1. Zn2HgCd2S5 (Cm): PET-OMAD-S (machine-learned potential) ΔHf -0.61 eV per atom
2. Mg8SiGe3 (Pm-3m): PBE+D3 (remark: doubtful: it includes the strain energy of another functional's geometry) ΔHf -0.27 eV per atom
3. Ge8S4TeSe3 (Cm): revPBE (remark: doubtful: it includes the strain energy of another functional's geometry) ΔHf -0.14 eV per atom
4. Mo4S5Se3 (Pm): PET-MAD-S 1.6+D3(BJ) (machine-learned potential) ΔHf -0.94 eV per atom
5. 2H-tungsten(IV) sulfide, freestanding sheet, 1-layer-thick film: PET-OMat-S (machine-learned potential) (remark: doubtful: it includes the strain energy of another functional's geometry) ΔHf -0.83 eV per atom
6. Al5GaAs6 (C2/m): PET-OMat-S (machine-learned potential) ΔHf -0.16 eV per atom
7. HfTiSi4 (F222): PW91 (remark: doubtful: it includes the strain energy of another functional's geometry) ΔHf -0.47 eV per atom
8. GeBiSbTe4 (R3m): vdW-DF-C09 (remark: doubtful: it includes the strain energy of another functional's geometry) ΔHf -0.16 eV per atom